Calculated properties

Q: What does HSE06 ΔSCF on r²SCAN geometries give for F on O's site in InGaZnO4 (space group P2/m) (Ga and Zn ordered in rows, charge +1, on the O site with 1 Zn at 1.98 Å and 3 In at 2.15 to 2.17 Å, atom: O with 1 Zn at 2.02 Å and 3 In at 2.13 to 2.19 Å, 2.8 Å from the defect) (remark: such values missed their lab check)?
A: The core-level O 1s binding-energy shift (relative to the same site in the perfect crystal) is 0.60 eV and the core-level O 1s binding-energy shift (relative to the mean over O's sites in the perfect crystal) is 0.36 eV.